First-principles data

- Ca$_2$NiMnCm$_2$O$_8$ in Cm: r2SCAN+U shifted to the HSE06 gap onset of direct absorption at 1 per μm 2.85 eV, computed onset above band gap 0.02 eV, onset of direct absorption at 10 per μm 3.01 eV, direct absorption at 589 nm 0.00 per μm, efficiency of an ideal solar cell 0.5 μm thick by direct absorption 6.2 %
- Fe(H$_2$PO$_4$)$_2$·2H$_2$O in P2$_1$/c: r2SCAN+U+rVV10 shifted to the HSE06 gap onset of direct absorption at 1 per μm 5.83 eV, computed onset above band gap 1.48 eV, onset of direct absorption at 10 per μm 7.88 eV, direct absorption at 589 nm 0.00 per μm, efficiency of an ideal solar cell 0.5 μm thick by direct absorption 0.0 %
- SmYNCl$_3$ in C2/m: r2SCAN shifted to the HSE06 gap (remark: 4f levels left out) onset of direct absorption at 1 per μm 3.87 eV, computed onset above band gap 0.81 eV, onset of direct absorption at 10 per μm 4.56 eV, direct absorption at 589 nm 0.00 per μm, efficiency of an ideal solar cell 0.5 μm thick by direct absorption 0.1 %
- Fr$_2$CoF$_5$ in Pmmm: r2SCAN+U shifted to the HSE06 gap onset of direct absorption at 1 per μm 4.70 eV, computed onset above band gap 0.63 eV, onset of direct absorption at 10 per μm 4.75 eV, direct absorption at 589 nm 0.00 per μm, efficiency of an ideal solar cell 0.5 μm thick by direct absorption 0.0 %
- Li$_2$NiMn$_2$O$_6$ in Cmce: r2SCAN+U shifted to the HSE06 gap onset of direct absorption at 1 per μm 3.34 eV, computed onset above band gap 0.13 eV, onset of direct absorption at 10 per μm 3.89 eV, direct absorption at 589 nm 0.00 per μm, efficiency of an ideal solar cell 0.5 μm thick by direct absorption 1.3 %
- C3H6BiN9O in P21/c: r2SCAN+rVV10 shifted to the HSE06 gap onset of direct absorption at 1 per μm 3.75 eV, computed onset above band gap 0.13 eV, onset of direct absorption at 10 per μm 4.18 eV, direct absorption at 589 nm 0.00 per μm, efficiency of an ideal solar cell 0.5 μm thick by direct absorption 0.4 %
- C$_{12}$H$_{26}$S$_2$ in P$\bar{1}$: r2SCAN+rVV10 shifted to the HSE06 gap onset of direct absorption at 1 per μm 5.88 eV, computed onset above band gap 0.22 eV, onset of direct absorption at 10 per μm 7.07 eV, direct absorption at 589 nm 0.00 per μm, efficiency of an ideal solar cell 0.5 μm thick by direct absorption 0.0 %
- Rb2PrGdO4 in P-3m1: r2SCAN shifted to the HSE06 gap (remark: 4f levels left out) onset of direct absorption at 1 per μm 5.10 eV, computed onset above band gap 0.21 eV, onset of direct absorption at 10 per μm 5.39 eV, direct absorption at 589 nm 0.00 per μm, efficiency of an ideal solar cell 0.5 μm thick by direct absorption 0.0 %